Ni2MnFe [C2] | MEAM (force field) | arithmetic mean of the Voigt and Reuss shear moduli 62.42 GPa | Hill Young's modulus E_H 166.5 GPa | maximum zone-centre phonon frequency ω_max of the modelled cell 282.3 cm^-1 | E_mix (ref. NiFe and NiMn, both P2/m) -8.556 meV/atom | Poisson's ratio ν_H in the Hill approximation 0.334 | longitudinal sound velocity v_l (polycrystalline) 5.530 km/s
Cu2Pd3W [P4/mmm], point defect Cr_{W}, substituted fraction x = 1/4 | HSE06 | mean density of states in a window of roughly ±0.4 eV centred on E_F 0.399 states/eV per atom | spin polarisation near the Fermi level -5.51 % | highest spin moment of any atom 3.442 μ_B
Mg3Cd2ZnTe6 [P-4m2], neutral Cd vacancy, 48-atom cell | optB86b-vdW (remark: doubtful) | net μ_spin per cell 0.129 μ_B | highest spin moment of any atom 0.034 μ_B
rock-salt thorium nitride, (001) face, t_film = 15.4 Å | LDA (VWN) | calculated energy band gap 0.00 eV
YTaAl [P4/nmm] | PBEsol | calculated energy band gap 0.00 eV
SrCaZrPbO6 [R3] | PBEsol | static dielectric constant ε_0 21.9
Mg2STe [P3m1] | HSE06 | cell volume per atom 27.7 Å³/atom
Hf3ZrC2N2 [C2/m], (010) surface, 4.9 Å film | PBEsol | surface energy per unit area 3.56 J/m2